DFT results

Crystal; Symmetry; Functional; Lattice constant a [Å]; Lattice constant c [Å]; observed
siderite (FeCO3); R-3c; r2SCAN+rVV10; 4.669; 15.136; a = 4.689, c = 15.373 Å (siderite, calcite type)